crystal  space group  method  average distance from Sn to its 2 nearest neighbors [Å]
SnSi5C6  P1, no. 1  DFT-PBEsol  2.159